Simulation summary

Within r²SCAN, EuTiBO5 (C2/c) (remark: the magnetic order is undecided) is found to have a magnetization M of 0.75 Bohr magnetons per atom.

Within r²SCAN, L12 Fe₃Ge is found to have an E(lowest non-FM order) − E(FM) of 157 meV per magnetic atom.

Within r²SCAN, RbKLi₂O₂ (P4/nmm, No. 129) is found to have a bulk modulus K of 27 GPa.

Within r²SCAN, copper(II) metaphosphate (CuP₂O₆) (I-42d, No. 122) is found to have a formation enthalpy of -1.95 eV/atom.

Na₂LiPO₄ (Pna2₁, No. 33) was studied in DD-r²SCANH, where its calculated energy gap equals 9.22 eV.

Fe₆Rh₂N (I4/mmm, No. 139) was studied in r²SCAN, where its formation enthalpy equals -0.07 eV/atom.

Within r²SCAN, SrAg₂Zn₂ (I4/mmm, No. 139) is found to have a magnetization M of 0.00 Bohr magnetons per atom.

Within r²SCAN+D4, Ac₂SeS₂ (Pnma, No. 62) is found to have a cell volume per atom of 28.4 A^3/atom.